Calculated properties

1. BaAgSi (space group P6_3/mmc), on the lattice of BaCuSi: DFT-HSE06 electronic DOS in a window of about ±0.2 eV centered on the Fermi energy 0.470 states/eV per atom
2. Pt2Pd (space group I4/mmm): DFT-PBEsol electronic DOS in a window of about ±0.2 eV centered on the Fermi energy 1.880 states/eV per atom, mean carrier speed at the Fermi energy 3.426 10⁵ m/s, directionally averaged bare plasma frequency 7.695 eV, Drude plasma frequency for light polarized in the basal plane 7.721 eV, c-axis Drude plasma frequency 7.643 eV, direction-averaged ρλ 4.039 10⁻¹⁶ Ω m²
3. IrPdO4 (space group Cmmm), +2.25% biaxial strain in the (001) plane, other dimensions held: BLYP electronic DOS in a window of about ±0.2 eV centered on the Fermi energy 0.818 states/eV per atom, spin polarization around the Fermi energy 4.26 %, maximum site-projected spin moment 0.125 Bohr magnetons
4. MoPtNi2 (space group I4/mmm): TM electronic DOS in a window of about ±0.2 eV centered on the Fermi energy 0.803 states/eV per atom, mean carrier speed at the Fermi energy 3.427 10⁵ m/s
5. ZrGe2S2Se4 (space group C2), on the lattice of ZrHf2S2Se4: rVV10 electronic DOS in a window of about ±0.2 eV centered on the Fermi energy 0.336 states/eV per atom
6. WGe2 (space group I4/mmm), +1% uniaxial strain along [110], other dimensions held: v2-sregTM electronic DOS in a window of about ±0.2 eV centered on the Fermi energy 0.240 states/eV per atom, mean carrier speed at the Fermi energy 4.377 10⁵ m/s
7. BaTiMnAs2O (space group Pmmm): DFT-HSE06 electronic DOS in a window of about ±0.2 eV centered on the Fermi energy 0.157 states/eV per atom, spin polarization around the Fermi energy 9.21 %, maximum site-projected spin moment 4.066 Bohr magnetons
8. Zr2NbN3 (space group Immm): HISS electronic DOS in a window of about ±0.2 eV centered on the Fermi energy 0.256 states/eV per atom
9. LaZnSn2 (space group P4/nmm): DFT-r2SCAN electronic DOS in a window of about ±0.2 eV centered on the Fermi energy 0.402 states/eV per atom, arithmetic mean of the Voigt and Reuss shear moduli 33.85 GPa, E_VRH 85.17 GPa, C11 112.0 GPa, C12 37.04 GPa, C13 42.93 GPa
10. AgInSe2 (space group R-3m), +0.75% biaxial strain in the (11-20) plane: optB88-vdW electronic DOS in a window of about ±0.2 eV centered on the Fermi energy 0.343 states/eV per atom, mean carrier speed at the Fermi energy 3.942 10⁵ m/s
11. TiV4Mo3 (space group P4/mmm): DFT-PBEsol electronic DOS in a window of about ±0.2 eV centered on the Fermi energy 1.285 states/eV per atom, arithmetic mean of the Voigt and Reuss shear moduli 25.26 GPa, E_VRH 72.90 GPa, C11 267.7 GPa, C12 221.5 GPa, C13 157.2 GPa
12. HfPdAgSn (space group F-43m), on the lattice of HfPdAgAl: DFT-HSE06 electronic DOS in a window of about ±0.2 eV centered on the Fermi energy 0.274 states/eV per atom, mean carrier speed at the Fermi energy 8.510 10⁵ m/s
13. WNi2Cu (space group P4/mmm): HSE12+SOC electronic DOS in a window of about ±0.2 eV centered on the Fermi energy 0.309 states/eV per atom, mean carrier speed at the Fermi energy 6.920 10⁵ m/s
14. CaAuZn2Si (space group I4mm), -2.4% uniaxial strain along [100]: DFT-PBEsol electronic DOS in a window of about ±0.2 eV centered on the Fermi energy 0.332 states/eV per atom, strain energy 3.538 meV atom⁻¹, uniaxial tensile stress (negative in compression) -2.268 GPa
15. ε-Ti2N (space group P4_2/mnm): DFT-r2SCAN electronic DOS in a window of about ±0.2 eV centered on the Fermi energy 0.460 states/eV per atom, arithmetic mean of the Voigt and Reuss shear moduli 120.7 GPa, E_VRH 305.1 GPa, C11 307.3 GPa, C12 214.4 GPa, C13 108.9 GPa
16. Cu2Pt3 (space group P-3m1): rMS-RPBEl electronic DOS in a window of about ±0.2 eV centered on the Fermi energy 1.401 states/eV per atom